First-principles data

compound; space group; system; theory; remark; result
Ge₄Sn₂SeTe₅; Cm; -; LDA; doubtful: the cells may differ in a second way, such as a distortion that only some of them made, so their differences needn't come from the stated change; harmonic average of the effective mass of holes over crystal directions 0.054 m_0
SnSeS; Pc; -; GLLB-SC; -; harmonic average of the effective mass of holes over crystal directions 0.610 m_0
Be₂ZnCdSTe₃; C2; -; r2SCAN; -; "harmonic average of the effective mass of holes over crystal directions 0.330 m_0; mixing enthalpy with respect to Pmm2 Be₂Cd₂STe₃ and Pmm2 Be₂Zn₂STe₃ 5.976 meV/atom"
ZrPtSSe₃; Pm; freestanding sheet, 2-layer; rVV10; -; harmonic average of the effective mass of holes over crystal directions 0.658 m_0
CsHgFCl2; P21/m; -; HSE06; doubtful; harmonic average of the effective mass of holes over crystal directions 3.638 m_0
ordered MgTe₀.₅S₀.₅; Cm; -; LAK; doubtful; harmonic average of the effective mass of holes over crystal directions 0.702 m_0
Sc2Bi2Sb2Te9; Cm; -; N12; doubtful: differences from other cells or methods may come from unequal k-meshes, smearings or other settings; harmonic average of the effective mass of holes over crystal directions 0.290 m_0
GaAlNSb; Cc; -; PBEsol; doubtful; harmonic average of the effective mass of holes over crystal directions 1.476 m_0
Zr₆N₆TeS₂; P3̄1m; -; LDA; doubtful: the gap is so narrow that the bands may be inverted; harmonic average of the effective mass of holes over crystal directions 0.426 m_0
CsRbAu2S4; P4/m; -; r2SCAN; doubtful; harmonic average of the effective mass of holes over crystal directions 0.843 m_0
Sn2S3; R-3; -; rev-vdW-DF2; -; harmonic average of the effective mass of holes over crystal directions 0.860 m_0
PbCd3Se2TeS; Fmm2; -; PBEsol; -; harmonic average of the effective mass of holes over crystal directions 1.787 m_0
Ta₅VN₁₀; Amm2; -; rMS-RPBEl; -; harmonic average of the effective mass of holes over crystal directions 0.496 m_0
CaZnAsCl; R-3m; -; MVS; -; harmonic average of the effective mass of holes over crystal directions 0.404 m_0
Ca₄AlGa₃O₁₀; C2; -; PBEsol; doubtful; harmonic average of the effective mass of holes over crystal directions 1.313 m_0
Mg₂AlGa₃S₄Se₄; P1; -; r2SCAN; doubtful; harmonic average of the effective mass of holes over crystal directions 1.128 m_0
CsNa₄LiBi₂; P3m1; -; TASK; -; harmonic average of the effective mass of holes over crystal directions 0.781 m_0
Ba₃SrZn₃F₁₄; P31m; -; PBEsol; doubtful; harmonic average of the effective mass of holes over crystal directions 9.215 m_0
Mg₂CdZn₂Se₅; Imm2; -; N12; -; harmonic average of the effective mass of holes over crystal directions 0.596 m_0
K₂In₂IBr₅; P1; -; LDA; -; harmonic average of the effective mass of holes over crystal directions 0.972 m_0
CaThBr6; Pmma; -; rVV10; -; "harmonic average of the effective mass of holes over crystal directions 0.965 m_0; VRH shear modulus G 11.26 GPa; isotropic Young's modulus in the Voigt–Reuss–Hill (VRH) scheme 29.74 GPa; νH 0.321"
Pb₄O₂SBr₂; C2/m; freestanding sheet, 2-layer; rVV10; -; harmonic average of the effective mass of holes over crystal directions 1.200 m_0
RbCuZnS₂; Cmme; -; PBEsol; doubtful; harmonic average of the effective mass of holes over crystal directions 1.351 m_0
Ca₄GeTe₃S₂; P1; -; PBEsol; -; "harmonic average of the effective mass of holes over crystal directions 0.617 m_0; median of the energy distribution of optical transitions 4.192 eV; mixing enthalpy with respect to I4 Ca₄GeS₅ and I4 Ca₄GeTe₅ 53.63 meV/atom"